Calculated properties

the gas-phase ligand exchange TaCp(CO)4 + AlCl3 → TaCl(CO)4 + AlCpCl2 / PBE0-D3(BJ)//ωB97X-D3(BJ) (remark: not checked against measurements) / 298 K enthalpy of the transition structure for elementary step 1 of 2 on the singlet PES relative to infinitely separated reactants 55.3 kJ/mol
Cp2Mg on the clean Cu(100) surface, coverage 0.99 per nm², intact / r²SCAN+rVV10 (remark: at best metastable, as a reacted form is lower in r2SCAN+rVV10) / substrate deformation energy E_def,sub 0.03 eV / deformation energy of the adsorbate 0.04 eV / interaction energy of the strained adsorbate and surface in the distortion/interaction analysis -1.14 eV / dispersion component of the adsorption energy from the nonlocal correlation functional -0.54 eV